DFT results

amorphous TiO2 with 4.1 OH per 100 Å² of surface, tricarbonyl(trimethylenemethane)ruthenium adsorbed on a full inhibitor layer of acetylacetone (enol) (bound by Hacac + OH* → C5H7O2* + H2O; 2.0 per nm²), less one molecule per cell,, slab cell with a surface area of 1.46 nm² by transition-state theory on HSE06-D3(BJ)//r2SCAN+rVV10 (remark: not checked against measurements; one patch of a glass that a learned potential made; with estimated vibrations) -> Arrhenius activation energy of molecular desorption (250 °C) 0.76 eV, log10 of the rate constant of molecular desorption in s⁻¹ (150 °C) 8.4, log10 of the rate constant of molecular desorption in s⁻¹ (250 °C) 10.2, log10 of the rate constant of molecular desorption in s⁻¹ (350 °C) 11.4
Ir(111)-(2×2) with 0.25 ML of O in fcc sites, C atom (bonded to O and 2 C, and to O of the surface) of intact adsorbed hexafluoroacetylacetone (enol), 0.98 nm⁻² coverage by RPBE ΔSCF on r2SCAN+rVV10 geometries (remark: its lab check passed, but had no case like this; a bond of the surface opens) -> core-level C 1s binding energy (from the Fermi level, calibrated to one measured line) 287.45 eV
Cu in Fm-3m, free-standing 3.04 nm thick (100) film, 17 atomic layers, 300 K, current along [011] by PBEsol on rescaled r2SCAN geometries (remark: not checked against measurements) -> ballistic conductance per width 46.2 G₀/nm, ballistic conductance per cross-sectional area 1.18 ×10¹⁵ S/m², ratio to the bulk's ballistic conductance per area 0.999, ratio to the bulk's conductivity (at the same constant relaxation time) 0.951
Mo (110), bare, reaction C6H6N* + H2 → aniline + H* at a full inhibitor layer of aniline (bound by aniline → C6H6N* + ½ H2; 2.6 per nm²), slab cell with a surface area of 1.54 nm² by RPBE//r2SCAN+rVV10 (remark: r2SCAN+rVV10 missed its lab check on layers' densities and losses) -> reaction energy (from the separated reactants to the adsorbed products) 0.12 eV, reaction energy (from the separated reactants to the separated products) 0.01 eV, reaction energy (from the separated reactants to the separated products, with the surface annealed) -0.37 eV, desorption energy of the gaseous product -0.11 eV
α-quartz SiO2(0001) with 9.7 geminal silanols per nm², reaction O-H* + HfCl4 → O-HfCl3* + HCl (first ligand exchange), 1.44 nm² cell by transition-state theory on HSE06-D3(BJ)//r2SCAN+rVV10 (remark: r2SCAN+rVV10 missed its lab check on barriers; a higher saddle may lie on the way; the products lie above the transition state) -> log10 of the rate of crossing the barrier in s⁻¹ (from the gas at 1 Torr, per free site, 300 °C) 4.1, log10 of the rate of crossing the barrier in s⁻¹ (from the gas at 1 Torr, per free site, 400 °C) 3.5, log10 of the rate constant of crossing the barrier in s⁻¹ (from the adsorbed state, 100 °C) 4.0, log10 of the rate constant of crossing the barrier in s⁻¹ (from the adsorbed state, 200 °C) 5.8, log10 of the rate constant of crossing the barrier in s⁻¹ (from the adsorbed state, 300 °C) 6.9, log10 of the rate constant of crossing the barrier in s⁻¹ (from the adsorbed state, 400 °C) 7.7
Si(100)-p(2×2) with tilted dimers and no adsorbates, reaction Hf(NEtMe)4 → Hf(NEtMe)3* + NEtMe* (dissociative adsorption), lateral cell area of 1.18 nm² by RPBE//r2SCAN+rVV10 (remark: r2SCAN+rVV10 missed its lab check on barriers; a higher saddle may lie on the way; a lower path may exist; crowded by its periodic images; other bonds change too; the saddle may be that of another motion) -> reverse barrier 1.22 eV
bare WC(0001), ending in W, reaction H2 → H* + H*, A = 0.88 nm², P = 10 Pa by transition-state theory on optB88-vdW//r2SCAN+rVV10 (remark: r2SCAN+rVV10 missed its lab check on barriers) -> Arrhenius activation energy of the reaction from the adsorbed state (250 °C) 0.13 eV, log10 of the rate constant of the reaction from the adsorbed state in s⁻¹ (250 °C) 11.3, log10 of the reverse rate constant in s⁻¹ (250 °C) -1.8, log10 of the reaction probability per collision (250 °C) -0.3
adsorbate-free Si(001)-(2×1), reaction Al (second layer) + Si (top layer) → Al (top layer) + Si (second layer) (direct exchange between the top two layers; the two bonded atoms swap places directly, with no adatom or vacancy to help), lateral cell area of 2.36 nm² by transition-state theory on rev-vdW-DF2//r2SCAN+rVV10 (remark: not checked against measurements) -> log10 of the rate constant of crossing the barrier in s⁻¹ (400 °C) 4.3, log10 of the rate constant of crossing the barrier in s⁻¹ (600 °C) 6.5, log10 of the rate constant of crossing the barrier in s⁻¹ (800 °C) 7.8, log10 of the rate constant of crossing the barrier in s⁻¹ (1000 °C) 8.8
aqueous conversion of [In(SO3)(H2O)5]⁺ (pentagonal bipyramidal, singlet, ligand bound by 2 O) to [In(HSO3)(OH)(H2O)4]⁺ (octahedral, singlet, ligand bound by 1 O, protonated at O), balanced by liquid water; ligand, in any protonation state: sulfite by r2SCAN-D4/SMD//B3LYP-D4 with no outer waters (remark: not checked against measurements) -> standard Gibbs energy change at 25 °C 12.9 kJ/mol
β-Si3N4 in P6_3/m, Va_N-C_Si pair, charge +1, Cs symmetry, local vibrational mode: the 2nd highest of 2 by r²SCAN -> share of the mode's kinetic energy (on the defect's C) 0.61, share of the mode's kinetic energy (on an N 1.40 Å from the defect's C, the higher in share of 2 such) 0.10, share of the mode's kinetic energy (on an N 1.40 Å from the defect's C, the lower in share of 2 such) 0.10, share of the mode's kinetic energy (on an N 1.38 Å from the defect's C) 0.04, angle of the motion from the c axis (for the defect's C) 1 degrees
gas-phase reaction SeClI → SeCl + I by a collision-limit estimate on PBE0-D3(BJ) (remark: not checked against measurements; spin-orbit coupling is treated only roughly) -> log10 of an upper bound on the high-pressure rate constant in s⁻¹ (200 °C) -2.6, log10 of an upper bound on the high-pressure rate constant in s⁻¹ (300 °C) 0.5, log10 of an upper bound on the high-pressure rate constant in s⁻¹ (400 °C) 2.7
reaction star-C4* → CCC* + C* on Si-terminated tetragonal WSi2(112), star-C4: three bare carbon atoms around a fourth by optB88-vdW//rev-vdW-DF2 (remark: not checked against measurements; the surface itself rearranges) -> reaction energy (each species adsorbed separately) -0.45 eV
NiSi (110) in Pnma, outer planes as cut: Si/Ni2/Si/Si at depths of 0.0/0.5/1.0/1.4 Å, axes: 5.2 × 3.4 × 5.6 Å by r2SCAN+rVV10//rev-vdW-DF2 (remark: not checked against measurements) -> work function 4.81 eV; vs experiment: NiSi (Pnma): work function 4.82 eV
amorphous In2O3, O atom (bonded to 4 In; 3.25 Å from the defect) at an O vacancy (charge 0; the missing O was bonded to 3 In; nearest metals In at 1.9 Å, In at 2.4 Å, In at 3.1 Å, In at 3.7 Å and In at 3.8 Å) by LAK on r2SCAN geometries (remark: such values missed their lab check; a learned potential made the glass; the structure isn't a minimum in HSE06; it may ionize in a larger cell; includes a lasting rearrangement of the glass) -> quadrupole coupling C_Q of ¹⁷O -3.04 MHz
(100) surface of HfF4, ligand transfer F* + Ga(NMe2)3 → NMe2* + GaF(NMe2)2, which hands NMe2 to a top Hf atom (originally bonded to 6 F), A = 1.52 nm² per surface cell by r2SCAN+rVV10 -> Bader charge of the reacting Hf atom at the transition state 2.83 e, Bader charge of the reacting F atom at the transition state -0.75 e, Bader charge of the reacting Ga atom at the transition state 1.80 e, Bader charge of the reacting N atom at the transition state -1.26 e
amorphous Ta2O5 with 4.7 OH per 100 Å² of surface, reaction O-H* + Ru(EtCp)2 → O-Ru(EtCp)* + EtCpH (Ru(EtCp)2 = bis(ethylcyclopentadienyl)ruthenium) at a full inhibitor layer of trimethoxy(propyl)silane (bound by Si(nPr)(OMe)3 + H* → SiC5H13O2* + CH4O; 1.6 per nm²), A = 1.27 nm², P = 10 Pa by transition-state theory on rev-vdW-DF2//r2SCAN+rVV10 (remark: not checked against measurements; an unconfirmed saddle; one patch of a glass that a learned potential made; the separated products may be too high; the slab has a lower form; with estimated vibrations) -> log10 of the net rate per site in s⁻¹, ignoring competing reactions (150 °C) -15.3, log10 of the net rate per site in s⁻¹, ignoring competing reactions (250 °C) -12.2, log10 of the net rate per site in s⁻¹, ignoring competing reactions (350 °C) -10.4
ZrB2 in P6/mmm, migration of the ruthenium interstitial by PBEsol on r2SCAN geometries (remark: not checked against measurements) -> migration barrier (within the (001) plane) 2.20 eV, migration barrier (in all three dimensions) 2.89 eV, energy of the true interstitial above the lowest form, where it takes a host atom's site 1.77 eV, migration barrier as a true interstitial, never resting on a host atom's site 0.43 eV
the aqueous cleavage of the Si-O bond of Si(OSiH3)2(OH)-OSiH3 (a cluster model of SiO2) by water (helped by NH4⁺), 3 further explicit waters, etchant at 1 mol/L, associative path by PBE0-D3(BJ)/SMD//B3LYP-D4 (remark: this method missed its lab check; in ωB97M-V/SMD it lies below a neighboring minimum, so is no barrier from that side) -> Gibbs energy of the first transition state relative to the separated reactants (Si-O forms and 2 H transfers, 25 °C) 81.3 kJ/mol, Gibbs energy of the second transition state relative to the separated reactants (H transfer, 25 °C) 78.0 kJ/mol, Gibbs energy of the third transition state relative to the separated reactants (Si-O breaks, 25 °C) 80.0 kJ/mol
bare TiN(100), O atom (bonded to Ru, and to Ti of the surface; one of 4 alike) of intact adsorbed RuO4, coverage 0.86 per nm² by r2SCAN on r2SCAN+rVV10 geometries (remark: partly dissociated, with a bond stretched by over 18%) -> Bader charge of O (ground state) -0.95 e, Bader charge of O (with the core hole, counting its charge) -0.66 e, adsorbate's gain of Bader electrons with the core hole (which overstates the charge transfer) 0.80
gaseous NbCl5(CO), name: carbonylpentachloroniobium by ωB97M-V//ωB97X-D3(BJ) (remark: not checked against measurements) -> vertical ionization energy 10.94 eV, adiabatic ionization energy 10.00 eV, vertical electron affinity 3.01 eV, adiabatic electron affinity 3.47 eV, anion vertical detachment energy 3.83 eV
single gas-phase pair of neutral Xe and Cs atoms, energetically lowest electronic state obtained by scalar-relativistic r2SCAN -> energy of the next electron configuration found above the lowest (0.35 Å apart) 0.01 eV, energy of the next electron configuration found above the lowest (0.5 Å apart) 0.91 eV, energy of the next electron configuration found above the lowest (0.8 Å apart) 0.07 eV, energy of the next electron configuration found above the lowest (0.9 Å apart) 0.41 eV, energy of the next electron configuration found above the lowest (1 Å apart) 0.90 eV, energy of the next electron configuration found above the lowest (1.1 Å apart) 0.03 eV
GaN in P6_3mc, substitutional Mn on the Ga site at a pure-edge threading dislocation (b = a), Burgers vector 1/3⟨11-20⟩, line along [0001], glide plane (1-100), core structure: 5/7 ring, one defect per 10.4 Å of line by r²SCAN -> distance from Mn to its nearest atom (at the core, charge +1) 1.85 Å, Löwdin charge of Mn (at the core, charge +1) 1.15 e, Hirshfeld moment of Mn (at the core, charge +1) 2.84 μB, distance of its best site from the core's centre (charge +1) 1.3 Å, excess Voronoi volume of its best site in the clean core (charge +1) 12.8 %
decomposition of adsorbed CH2CCHCCH to adsorbed CH2CCHC and adsorbed CH on Al-terminated θ-CuAl2(001) by rev-vdW-DF2 (remark: this method missed its lab check) -> activation barrier from the adsorbed reactant 1.11 eV, energy of the transition state relative to the gas-phase reactant -2.32 eV
bond-breaking step H2O* → OH* + H* on chlorine-precovered rhodium (111), 7.0 Cl nm⁻², lateral cell area: 1.01 nm² by harmonic transition-state theory on r2SCAN+rVV10//rev-vdW-DF2 (remark: the same calculation in rev-vdW-DF2 missed its lab check on clean surfaces' barriers; the slab's lower magnetic state isn't used) -> log10 of the forward rate constant in s⁻¹ (200 °C) -1.8, log10 of the forward rate constant in s⁻¹ (300 °C) 0.9, log10 of the forward rate constant in s⁻¹ (400 °C) 2.8, log10 of the backward rate constant in s⁻¹ (300 °C, per site at unit coverages) 8.8, log10 of the reaction probability per collision from the gas (300 °C, if the layer doesn't block it) -9.7
amorphous HfO2 with 6.7 OH per 100 Å² of surface, dimethylbis(methylcyclopentadienyl)hafnium adsorbed on a full inhibitor layer of aniline (bound by aniline + OH* → C6H6N* + H2O; 4.2 per nm²), slab cell with a surface area of 1.19 nm² by transition-state theory on HSE06-D3(BJ)//r2SCAN+rVV10 (remark: not checked against measurements; crowded by its periodic images; one patch of a glass that a learned potential made; with estimated vibrations) -> Arrhenius activation energy of molecular desorption (250 °C) 0.67 eV, log10 of the rate constant of molecular desorption in s⁻¹ (150 °C) 10.3, log10 of the rate constant of molecular desorption in s⁻¹ (250 °C) 11.9, log10 of the rate constant of molecular desorption in s⁻¹ (350 °C) 12.9
amorphous oxide with a metal composition of In:Ga:Zn = 5:1:6, O atom (bonded to 3 In and 1 Zn; 3.18 Å from the defect) at interstitial H (charge -1; as a hydroxyl; nearest metals Zn at 2.3 Å, Zn at 2.4 Å, Zn at 2.8 Å, Zn at 2.8 Å and In at 2.8 Å) by r²SCAN (remark: such values missed their lab check; a learned potential made the glass; it may ionize in a larger cell; metals trap two of the electrons, and in HSE06 such forms are almost never as stable as charge +1; includes a lasting rearrangement of the glass) -> quadrupole coupling C_Q of ¹⁷O -1.58 MHz, field-gradient asymmetry η 0.56
free-standing 2H-MoTe2 monolayer with an Si interstitial inside the layer by HSE (remark: a charge is only barely stable) -> most stable charge with Fermi level in mid gap 0.00 e, highest stable charge 0.00 e, lowest stable charge -1 e
gas-phase reaction BH2Br → BH + HBr by r2SCAN-D4//PBE0-D3(BJ) (remark: not checked against measurements; the saddle lies below the separated products; the program warned about an electronic state) -> activation enthalpy at 298 K (one step) 431.1 kJ/mol
wurtzite AlN with Mg on 16.7% of the cation sites and Si on 16.7% of the cation sites, stress-free, one quasi-random Al32Mg8Si8N48 cell by LDA (remark: the same calculation in r2SCAN+rVV10 missed its lab check) -> optical permittivity perpendicular to c 4.51, optical permittivity along c 4.73
CH3C(C)CHC(C)CH2* → CH3C(C)CH* + CH2CC* on Ru(10-15) by RPBE//rev-vdW-DF2 -> activation barrier from the adsorbed reactant 1.06 eV
Cu2O in Pn-3m, interstitial Mg by DD-RSH-CAM (remark: this charge state isn't settled) -> distance from the Mg atom to its nearest neighbour, O (charge +2) 2.01 Å, distance from the Mg atom to its nearest neighbour, O (charge +1) 1.99 Å, distance from the Mg atom to its nearest neighbour, O (charge 0) 1.99 Å
antipolar Pbca Hf0.5Zr0.5O2 co-doped with 6.25% Gd and 6.25% Sc on the cation sublattice and charge-compensated by 3.12% vacancies on the O sublattice, stress-free, Hf14Zr14Gd2Sc2O62 SQS supercell, one configuration by r²SCAN (remark: not checked against measurements) -> shortest edge of the pseudocubic cell 5.071 Å, middle edge of the pseudocubic cell 5.114 Å, longest edge of the pseudocubic cell 5.241 Å